Calculations on gaseous Bi(OtBu) (name: (tert-butoxo)bismuth) with ωB97X-D3(BJ) yield a Bi Hirshfeld charge of 0.23 e, a t-butoxide ligand charge (Hirshfeld) of -0.23 e, an unpaired spin population on bismuth from Hirshfeld analysis of 1.81 and a Hirshfeld ρ_spin(OtBu) of 0.19.

Calculations on gaseous BiCl3⁺ (doublet, cation of: bismuth trichloride) with ωB97X-D3(BJ) yield a Bi Hirshfeld charge of 0.87 e, a least positive Hirshfeld partial charge among the chlorine atoms of -0.05 e, a maximum Hirshfeld partial charge among the Cl atoms of 0.09 e, an unpaired spin population on bismuth from Hirshfeld analysis of -0.01, a minimum Hirshfeld spin population on any Cl atom of -0.01 and a max. Hirshfeld spin on any one Cl atom of 0.51.

With ωB97X-D3(BJ), we obtain for gaseous BiCl2⁺ (singlet, cation of: bismuth dichloride) a Bi Hirshfeld charge of 1.02 e and a Hirshfeld (stockholder) charge of each Cl atom of -0.01 e.